Computed values

r2SCAN run on O vacancy close to the Si(110)/SiO2 interface, 5.5 Å into the amorphous SiO2 from interface 2, at a site bonded to 2 Si (remark: one site in one model; not converged with the cell's size; the same calculation in HSE06 missed its lab check) finished: Hubbard U of the defect level, U_eff, with q = +1 as the middle charge state = -1.17 eV
r2SCAN run on interstitial H near the interface of HfO2 on Si(001), 0.9 Å into the Si from interface 1, the upper (001) face of Si against HfO2, bonded to 1 O at charge +1, bonded to 1 Si at charge -1 (remark: one site in one model; its depth differs with its charge; the same calculation in HSE06 missed its lab check) finished: Hubbard U of the defect level, U_eff, with q = 0 as the middle charge state = -1.59 eV
HSE06 run on substitutional nitrogen impurity (N_O) in an amorphous oxide of In and Ga in the atomic ratio 2:1, mean over 5 sites with 2 In + 1 Ga around the replaced O (remark: a learned potential made the glass; not checked against measurements, and a related check on crystals missed; a single hole may be bound too weakly) finished: correlation energy U = 0.41 eV
HSE06 run on near-interface oxygen vacancy at SiO2/4H-SiC(11-20), 3.9 Å into the amorphous SiO2 from interface 1, at a site bonded to 2 Si (remark: one site in one model; not converged with the cell's size; this method missed its lab check) finished: Hubbard U of the defect level, U_eff, with q = +1 as the middle charge state = -2.10 eV
DD-PBE0 run on one N atom replacing one O atom in a-Ga2O3, at an O site originally bonded to Ga at 1.79 Å, Ga at 1.86 Å, Ga at 1.98 Å (remark: a learned potential made the glass; not checked against measurements, and a related check on crystals missed; a single hole may be bound too weakly; one site in one model) finished: correlation energy U = 1.08 eV
r2SCAN run on defect of charge +2 consisting of holes self-trapped as a peroxide in an amorphous oxide of indium, gallium and zinc in the atomic ratio 2:1:1, on atoms within a few Å of an O site at the top of the valence band, originally bonded to Ga at 1.94 Å, Zn at 1.95 Å, In at 2.06 Å (remark: a learned potential made the glass; not checked against measurements, and a related check on crystals missed; a single hole may be bound too weakly; one site in one model) finished: correlation energy U = -0.40 eV
TASK run on interstitial H near the pseudomorphic Al0.25Ga0.75N/GaN(0001) interface, 2.5 Å into the Al0.25Ga0.75N from interface 1, the Ga face, (0001), of GaN against Al0.25Ga0.75N, bonded to 1 N at charge +1, bonded to 3 Ga at charge -1 (remark: one site in one model; the same calculation in HSE06 missed its lab check) finished: Hubbard U of the defect level, U_eff, with q = 0 as the middle charge state = -1.85 eV
r2SCAN run on N on O's site in amorphous In-Ga-Zn oxide (In:Ga:Zn = 4:1:1), at an O site originally bonded to Ga at 1.98 Å, Zn at 2.05 Å, In at 2.11 Å, In at 2.21 Å (remark: a learned potential made the glass; not checked against measurements, and a related check on crystals missed; a single hole may be bound too weakly; one site in one model; may include the glass's own relaxation; includes a lasting rearrangement of the glass) finished: correlation energy U = -0.41 eV
HSE06 (relaxed in HSE06) run on one N atom replacing one O atom in a-In2O3, at an O site originally bonded to In at 2.09 Å, In at 2.10 Å, In at 2.17 Å (remark: a learned potential made the glass; not checked against measurements, and a related check on crystals missed; one site in one model) finished: correlation energy U = 1.35 eV
r2SCAN run on interstitial H near the interface of Si3N4 on the polar faces of Al0.25Ga0.75N, 1.4 Å into the amorphous Si3N4 from interface 1, the metal face, (0001), of Al0.25Ga0.75N against Si3N4, bonded to 1 N at charge +1, bonded to 1 Si at charge -1 (remark: one site in one model; the defect moves or rebonds away from this site; the H stays a proton, with its electrons on the stack's own atoms; the same calculation in HSE06 missed its lab check) finished: Hubbard U of the defect level, U_eff, with q = 0 as the middle charge state = -1.79 eV
HSE06 run on an O vacancy near the interface of amorphous SiO2 on amorphous InGaZnO4, 1.5 Å into the amorphous SiO2 from interface 2, at a site bonded to 2 Si (remark: one site in one model; includes a wider rearrangement of the stack; the carrier is trapped on other atoms nearby; a lower state of another sort isn't counted; not converged with the cell's size; this method missed its lab check) finished: Hubbard U of the defect level, U_eff, with q = +1 as the middle charge state = -1.97 eV
DD-PBE0 run on substitutional nitrogen impurity (N_O) in an amorphous oxide of In and Ga in the atomic ratio 1:2, at an O site originally bonded to Ga at 1.84 Å, In at 2.11 Å, In at 2.19 Å (remark: a learned potential made the glass; not checked against measurements, and a related check on crystals missed; a single hole may be bound too weakly; one site in one model; includes a lasting rearrangement of the glass) finished: correlation energy U = -0.23 eV
r2SCAN run on self-trapped holes (a peroxide at charge +2) in amorphous In-Ga oxide (In:Ga = 1:5), on atoms within a few Å of an O site at the top of the valence band, originally bonded to Ga at 1.81 Å, Ga at 1.98 Å, In at 2.07 Å (remark: a learned potential made the glass; not checked against measurements, and a related check on crystals missed; a single hole may be bound too weakly; one site in one model; the holes would rather be in the valence band) finished: correlation energy U = 0.16 eV
HSE06 run on N_O in amorphous In-Ga-Zn-O (In:Ga:Zn = 1:4:1), at an O site originally bonded to Ga at 1.85 Å, Ga at 1.90 Å, Ga at 2.13 Å, Zn at 2.20 Å (remark: a learned potential made the glass; not checked against measurements, and a related check on crystals missed; a single hole may be bound too weakly; one site in one model; includes a lasting rearrangement of the glass) finished: correlation energy U = -0.53 eV
HSE06 run on N on O's site in amorphous In-Ga-Zn oxide (In:Ga:Zn = 1:1:4), at an O site originally bonded to Zn at 1.94 Å, Zn at 1.99 Å, Zn at 2.01 Å, Zn at 2.02 Å (remark: a learned potential made the glass; not checked against measurements, and a related check on crystals missed; a single hole may be bound too weakly; one site in one model; may include the glass's own relaxation; includes a lasting rearrangement of the glass) finished: correlation energy U = 0.02 eV
HSE06 run on interstitial O in amorphous InGaZnO4 of low density (4.75 g/cm³), at a site where it rests at charge 0 as a peroxide ion, with O bonded to Zn at 1.95 Å, In at 2.15 Å, and O bonded to Zn at 2.12 Å, In at 2.29 Å, In at 2.31 Å (remark: a learned potential made the glass; not checked against measurements, and a related check on crystals missed; a single hole may be bound too weakly; one site in one model) finished: correlation energy U = -0.32 eV